Computed values

- low-density non-crystalline InGaZnO4 (mass density 5.24 g/cm³), O atom (bonded to 1 In, 1 Ga and 1 Zn; 3.86 Å from the defect) at interstitial H (charge +1; as a hydroxyl; nearest metals Ga at 2.5 Å, Ga at 2.6 Å, Zn at 2.6 Å, In at 2.7 Å and Ga at 2.9 Å): LAK on r²SCAN geometries (remark: such values missed their lab check; a learned potential made the glass) ¹⁷O QCC (C_Q) 3.64 MHz